crystal	space group	case	functional	remark	result
YPd2Al3	P6/mmm	neutral Pd vacancy, 54-atom cell, from the pure elements	HSE06	doubtful: it includes the strain energy of another functional's geometry	defect formation enthalpy ΔHf 2.86 eV
2H delafossite CuAlO2	-	phosphorus incorporated on the aluminum sublattice (P_Al), sublattice concentration 1/8	HSE06	doubtful: it includes the strain energy of another functional's geometry	substitution energy 7.23 eV
wolframite-type MgWO4	P2/c	Sr substituting for Mg, 25% Sr	HSE06	-	unit-cell parameter a 4.842 Å; lattice parameter b 5.804 Å; cell length c 5.034 Å; average bond length at the dopant site (6 nearest neighbors) 2.388 Å; relative change in mean atomic volume 7.820 %
LaZr2NbO8 (lanthanum zirconium niobium oxide)	C2, No. 5	neutral zirconium vacancy (V_Zr) (8-fold site), 24-atom cell, μi = μi(pure element)	HSE06	doubtful: it includes the strain energy of another functional's geometry	defect formation enthalpy ΔHf 14.25 eV
Y2C3N6	C2/m, No. 12	-	SevenNet-0 (machine-learned potential)	-	G_VRH 37.49 GPa; modulus of elasticity (Hill average) 100.5 GPa; polycrystalline Poisson's ratio ν (Hill average) 0.340
FePd2Cu	P4/mmm	-	EAM (force field)	doubtful: it relaxed to a cell whose proportions differ from the given one's by over 8%	average volume per atom 13.4 Å^3/atom
SrMgPd4Sn2 intermetallic	R-3m, No. 166	-	MACE-MPA-0 (machine-learned potential)	-	single-crystal elastic constant C44 23.77 GPa; polycrystalline Poisson's ratio ν (Hill average) 0.307; polycrystalline longitudinal sound velocity 3.427 km s⁻¹; transverse wave speed cT in a polycrystalline solid 1.809 km s⁻¹; Debye temperature ΘD from the average sound velocity 219.8 K
zinc-blende GaSb	F-43m, No. 216	silicon incorporated on the antimony sublattice (Si_Sb), sublattice concentration 1/16	MACE-MPA-0 (machine-learned potential)	-	substitution energy 0.62 eV
Y2PTe	R-3m, No. 166	neutral tellurium vacancy (V_Te), 28-atom cell, μi = μi(pure element)	GAM	doubtful: it includes the strain energy of another functional's geometry	defect formation enthalpy ΔHf 2.54 eV
Y5RuCu4	P4/mmm	(110) surface, 9.6 Å film	SOGGA	-	calculated E_gap 0.00 eV
WIr8	I4/mmm	-	vdW-DF3-opt1	doubtful: it includes the strain energy of another functional's geometry	E_form -0.16 eV/atom
Ti3Sn intermetallic	Pm-3m, No. 221	tantalum incorporated on the tin sublattice (Ta_Sn), sublattice concentration 1/8	HSE06	-	near-Fermi-level density of states (DOS, window half-width ≈ 0.4 eV) 0.867 states/eV per atom